Computed values

crystal & symmetry & system & functional & average Mössbauer isomer shift (IS) referenced to CaSnO$_3$ or SnO$_2$ [mm/s] \\
\hline
PdPt$_2$Sn$_4$ & R$\bar{3}$m & 119Sn Mössbauer spectrum & DFT-r2SCAN & 1.93 \\
La$_2$AgAuSn$_2$ & P3m1 & 119Sn Mössbauer spectrum & DFT-r2SCAN & 1.83 \\
Mg$_5$Sn$_6$ & Immm & 119Sn Mössbauer spectrum & DFT-r2SCAN & 2.59 \\
Pt$_2$Sn$_5$ & R$\bar{3}$m & 119Sn Mössbauer spectrum & DFT-r2SCAN & 2.23 \\
Sn$_3$GeO$_5$ & P2$_1$ & 119Sn Mössbauer spectrum & DFT-r2SCAN & 3.09 \\
Ca3Ag4Sn7 & C2/m & 119Sn Mössbauer spectrum & DFT-r2SCAN & 2.24 \\
CaMg5Sn6 & Immm & 119Sn Mössbauer spectrum & DFT-r2SCAN & 2.42 \\
Sr$_2$Rh$_3$CuSn$_4$ & P$\bar{4}$m2 & 119Sn Mössbauer spectrum & DFT-r2SCAN & 1.76 \\